Task: estimate the r2SCAN result for an O atom (bonded to 2 In and 1 Ga; 2.98 Å from the defect) at an O vacancy holding two H (charge 0; as two H on metals; the missing O was bonded to 2 In, 1 Ga and 1 Zn; nearest metals Ga at 1.8 Å, In at 2.2 Å, In at 2.3 Å, Zn at 2.3 Å and In at 3.6 Å) in a-InGaZnO4 cooled at a rate of 270 × 10¹² K/s (remark: such values missed their lab check; a learned potential made the glass).
Answer: quadrupole coupling C_Q of ¹⁷O 5.12 MHz and field-gradient asymmetry η 0.74